Crystal & Symmetry & System & Functional & Result & measured \\
\hline
LiCN (lithium cyanide) & Pmmn & - & DFT (PBEsol) & mass per unit volume 1.597 g/cm3; average distance from each atom to its closest neighbor 1.502 angstrom; a-axis lattice constant 3.150 angstrom; b-axis lattice constant 4.892 angstrom; lattice parameter c 4.446 angstrom; average distance from the Li site to its 8 nearest neighbors 2.401 angstrom & LiCN (orthorhombic, Pnma): density = 1.0755 g/cm³ \\
AlInTa2O8 & Cm & - & hybrid DFT (HSE06) & mass per unit volume 6.716 g/cm3; average distance from each atom to its closest neighbor 1.906 angstrom; a-axis lattice constant 12.71 angstrom; b-axis lattice constant 3.843 angstrom; lattice parameter c 6.693 angstrom; angle between the a and c axes of the conventional cell 107.2 degrees & - \\
Ti$_{3}$Mo$_{2}$Ru$_{5}$ & P4/mmm & - & DFT (r2SCAN) & mass per unit volume 9.631 g/cm3; average distance from each atom to its closest neighbor 2.647 angstrom; a-axis lattice constant 2.995 angstrom; lattice parameter c 16.16 angstrom; average distance from the Ti site to its 12 nearest neighbors 2.744 angstrom & - \\
WNb$_{10}$ & C2/m & - & DFT (r2SCAN) & mass per unit volume 9.443 g/cm3; average distance from each atom to its closest neighbor 2.814 angstrom; a-axis lattice constant 10.39 angstrom; b-axis lattice constant 3.282 angstrom; lattice parameter c 11.92 angstrom; angle between the a and c axes of the conventional cell 105.6 degrees & - \\
Cs$_{2}$RbHg$_{12}$As$_{9}$ & Cmmm & - & DFT (PBEsol) & mass per unit volume 9.093 g/cm3; average distance from each atom to its closest neighbor 2.902 angstrom; a-axis lattice constant 6.749 angstrom; b-axis lattice constant 20.39 angstrom; lattice parameter c 9.112 angstrom; average distance from the Hg site to its 9 nearest neighbors 3.113 angstrom & - \\
WMo$_{2}$Ru$_{2}$ & I4mm & - & DFT (r2SCAN) & mass per unit volume 12.60 g/cm3; average distance from each atom to its closest neighbor 2.620 angstrom; a-axis lattice constant 3.117 angstrom; lattice parameter c 15.68 angstrom; average distance from the Ru site to its 14 nearest neighbors 2.905 angstrom & - \\
HfTa$_{2}$NbC$_{3}$ & R3m & - & DFT (r2SCAN) & mass per unit volume 12.44 g/cm3; average distance from each atom to its closest neighbor 2.216 angstrom; a-axis lattice constant 3.156 angstrom; lattice parameter c 31.07 angstrom; average distance from the Nb site to its 3 nearest neighbors 2.162 angstrom & - \\
Y$_{2}$Ag$_{2}$ZrSnS$_{8}$ & C2/m & - & hybrid DFT (HSE06) & mass per unit volume 4.277 g/cm3; average distance from each atom to its closest neighbor 2.572 angstrom; a-axis lattice constant 13.35 angstrom; b-axis lattice constant 7.927 angstrom; lattice parameter c 7.675 angstrom; angle between the a and c axes of the conventional cell 124.7 degrees & - \\
Ag$_{12}$Al$_{5}$Zn & P$\bar{6}$2m & - & DFT (r2SCAN) & mass per unit volume 8.419 g/cm3; average distance from each atom to its closest neighbor 2.744 angstrom; average distance from the Zn site to its 11 nearest neighbors 2.782 angstrom & - \\
Rh$_{6}$PtCu & C2/m & - & DFT (r2SCAN) & mass per unit volume 13.28 g/cm3; average distance from each atom to its closest neighbor 2.644 angstrom; a-axis lattice constant 8.481 angstrom; b-axis lattice constant 3.802 angstrom; lattice parameter c 7.593 angstrom; angle between the a and c axes of the conventional cell 116.5 degrees & - \\
AlSiGe2C3N & Pm & - & hybrid DFT (HSE06) & mass per unit volume 4.651 g/cm3; average distance from each atom to its closest neighbor 1.905 angstrom; a-axis lattice constant 5.174 angstrom; b-axis lattice constant 3.161 angstrom; lattice parameter c 5.465 angstrom; angle between the a and c axes of the conventional cell 90.08 degrees & - \\
Sc2In2C & R-3m & - & DFT (r2SCAN) & mass per unit volume 5.451 g/cm3; average distance from each atom to its closest neighbor 2.503 angstrom; a-axis lattice constant 3.360 angstrom; lattice parameter c 30.99 angstrom; average distance from the Sc site to its 3 nearest neighbors 2.287 angstrom & - \\
PtSSe & R$\bar{3}$m & ordered, space group R$\bar{3}$m, 38% unlike pairs & r2SCAN+D3(BJ) & mass per unit volume 8.281 g/cm3; average distance from each atom to its closest neighbor 2.438 angstrom; a-axis lattice constant 3.622 angstrom; lattice parameter c 64.83 angstrom & - \\
Ta$_{2}$CrMo & P4/mmm & - & DFT (r2SCAN) & mass per unit volume 13.48 g/cm3; average distance from each atom to its closest neighbor 2.732 angstrom; a-axis lattice constant 4.456 angstrom; lattice parameter c 3.162 angstrom; average distance from the Ta site to its 8 nearest neighbors 2.732 angstrom & - \\
ZrPo & P6$_{3}$/mmc & - & DFT (r2SCAN) & mass per unit volume 9.403 g/cm3; average distance from each atom to its closest neighbor 3.047 angstrom; a-axis lattice constant 3.812 angstrom; lattice parameter c 8.427 angstrom; average distance from the Zr site to its 6 nearest neighbors 3.047 angstrom & a = 4.031, c = 6.907 Å (NiAs type, 298 K) \\
Cd3Be5Te8 & R3m & - & DFT (r2SCAN) & mass per unit volume 5.367 g/cm3; average distance from each atom to its closest neighbor 2.531 angstrom; a-axis lattice constant 4.214 angstrom; lattice parameter c 84.70 angstrom; average distance from the Be site to its 4 nearest neighbors 2.520 angstrom & - \\